Computed values

With DFT-r2SCAN, we obtain for VCr2Pd8 (C2/m) a mean Bader basin volume V_Bader of V of 10.1 Å³, a mean Bader basin volume V_Bader of Cr of 10.9 Å³ and a mean Bader basin volume V_Bader of Pd of 16.2 Å³. Calculations on Hf2Gd2O7 (#12) with DFT-r2SCAN yield a mean Bader basin volume V_Bader of Gd of 15.7 Å³, a mean Bader basin volume V_Bader of Hf of 11.8 Å³ and a mean Bader basin volume V_Bader of O of 18.3 Å³. Calculations on V2Sr3S8 (#166) with DFT-r2SCAN yield a mean Bader basin volume V_Bader of Sr of 19.8 Å³, a mean Bader basin volume V_Bader of V of 9.4 Å³ and a mean Bader basin volume V_Bader of S of 29.8 Å³. Calculations on MnAl (I41/amd) with DFT-r2SCAN yield a mean Bader basin volume V_Bader of Mn of 15.9 Å³ and a mean Bader basin volume V_Bader of Al of 11.9 Å³. With r2SCAN+rVV10, we obtain for LiI (P63mc) a mean Bader basin volume V_Bader of Li of 4.1 Å³ and a mean Bader basin volume V_Bader of I of 59.3 Å³. Calculations on MgCuYSe3 (#63) with DFT-r2SCAN yield a mean Bader basin volume V_Bader of Y of 14.8 Å³, a mean Bader basin volume V_Bader of Cu of 14.1 Å³, a mean Bader basin volume V_Bader of Mg of 7.0 Å³ and a mean Bader basin volume V_Bader of Se of 31.8 Å³. With r2SCAN+rVV10, we obtain for ThSrNa2Br8 (#10) a mean Bader basin volume V_Bader of Na of 9.8 Å³, a mean Bader basin volume V_Bader of Sr of 19.8 Å³, a mean Bader basin volume V_Bader of Th of 21.3 Å³ and a mean Bader basin volume V_Bader of Br of 43.1 Å³. Calculations on Al12MgY4 (#229) with DFT-r2SCAN yield a mean Bader basin volume V_Bader of Y of 16.7 Å³, a mean Bader basin volume V_Bader of Mg of 7.0 Å³ and a mean Bader basin volume V_Bader of Al of 22.1 Å³. Calculations on Ni6VGe (#123) with DFT-r2SCAN yield a mean Bader basin volume V_Bader of V of 9.0 Å³, a mean Bader basin volume V_Bader of Ni of 11.0 Å³ and a mean Bader basin volume V_Bader of Ge of 12.7 Å³. With DFT-r2SCAN, we obtain for AlPd4Mn (#12) a mean Bader basin volume V_Bader of Mn of 10.6 Å³, a mean Bader basin volume V_Bader of Pd of 17.8 Å³ and a mean Bader basin volume V_Bader of Al of 5.8 Å³. With DFT-r2SCAN, we obtain for LaMgAg2 (P63/mmc) a mean Bader basin volume V_Bader of La of 24.7 Å³, a mean Bader basin volume V_Bader of Mg of 9.9 Å³ and a mean Bader basin volume V_Bader of Ag of 30.9 Å³. With DFT-r2SCAN, we obtain for ZnRu2Sc4 (#166) a mean Bader basin volume V_Bader of Sc of 12.1 Å³, a mean Bader basin volume V_Bader of Ru of 32.0 Å³ and a mean Bader basin volume V_Bader of Zn of 18.9 Å³. With DFT-r2SCAN, we obtain for Al2CoFe (#51) a mean Bader basin volume V_Bader of Fe of 17.7 Å³, a mean Bader basin volume V_Bader of Co of 18.1 Å³ and a mean Bader basin volume V_Bader of Al of 5.7 Å³. Calculations on V2TiB2 (#127) with DFT-r2SCAN yield a mean Bader basin volume V_Bader of Ti of 9.6 Å³, a mean Bader basin volume V_Bader of V of 10.1 Å³ and a mean Bader basin volume V_Bader of B of 10.9 Å³. With r2SCAN+U, we obtain for NiPO4 (#62) a mean Bader basin volume V_Bader of Ni of 8.0 Å³, a mean Bader basin volume V_Bader of P of 2.8 Å³ and a mean Bader basin volume V_Bader of O of 13.1 Å³. With DFT-r2SCAN, we obtain for GaAgKF6 (#5) a mean Bader basin volume V_Bader of K of 20.6 Å³, a mean Bader basin volume V_Bader of Ag of 16.2 Å³, a mean Bader basin volume V_Bader of Ga of 6.5 Å³ and a mean Bader basin volume V_Bader of F of 16.1 Å³.